Calculated properties

Q: What does DD-r²SCAN give for La_Hf in monoclinic hafnium oxide (lowest-energy configuration for each charge state) (remark: not checked against measurements)?
A: The transition level above valence band (0/-1) is 1.20 eV, the pressure coefficient of the transition level's height above the valence band (0/-1) is 8 meV/GPa and the pressure coefficient of the transition level's depth below the conduction band (0/-1) is 0 meV/GPa.

Q: What does DFT-r2SCAN give for C on N's site next to Ti on Al's site in wurtzite AlN (space group P63mc) (in its lowest form at each charge) (remark: its two charges lie on unlike sites or axes; not checked against measurements)?
A: The transition level above valence band (0/-1) is 4.31 eV, the pressure coefficient of the transition level's height above the valence band (0/-1) is 17 meV/GPa and the pressure coefficient of the transition level's depth below the conduction band (0/-1) is 25 meV/GPa.